DFT results

formula	symmetry	case	method	remark	result
orthorhombic ordered Ba0.5Ca0.5O2	Cmme	2/2 superlattice	DFT-r2SCAN	doubtful: two programs disagree under PBEsol	directional harmonic mean hole mass ⟨1/mh*⟩⁻¹ 2.711 mₑ
cubic NbCo4Cu	F-43m	-	SCAN	doubtful: it includes the strain energy of another functional's geometry	ΔHf -0.02 eV atom⁻¹
orthorhombic ordered LaGe0.25Si0.75	Pmm2	-	WC	doubtful: it includes the strain energy of another functional's geometry	ΔHf -0.78 eV atom⁻¹
trigonal In8BiSb	P-3m1	1/1 superlattice	rSCAN	doubtful: it includes the strain energy of another functional's geometry	ΔHf 0.06 eV atom⁻¹
tetragonal LuScSe4	P4mm	3/3 superlattice	DFT-r2SCAN	-	ΔHf -1.54 eV atom⁻¹
orthorhombic AgCu2	Cmcm	-	optB88-vdW	-	density of states within about 0.4 eV of the Fermi energy 0.295 states/eV per atom
Ta2CSeTe	-	sheet, two layers, parallel, Te over C	OFR2	-	calculated energy band gap 0.00 eV
hexagonal NbMoC2	P6_3/mmc	-	TM	-	calculated energy band gap 0.00 eV
boron monoselenide (BSe)	-	2D sheet, bilayer, 0° twist, Se atop B	DFT (LDA)	-	calculated energy band gap 2.19 eV
orthorhombic Mo2RhCu5	Amm2	-	HSE03	-	calculated energy band gap 0.00 eV
tetragonal V6PdPt	P-4m2	2/2 superlattice	PET-OMAD-S (machine-learned potential)	-	Hill-averaged shear modulus GH 94.54 GPa; Young's modulus (Voigt–Reuss–Hill average) 247.2 GPa; Poisson's ratio (Hill) 0.308; speed of sound (longitudinal, polycrystalline) 6.014 km s⁻¹; vt (polycrystal) 3.170 km s⁻¹; Debye temperature from elastic constants 444.3 K
cubic TiPdNiAl	F-43m	-	TM	-	density of states within about 0.4 eV of the Fermi energy 0.766 states/eV per atom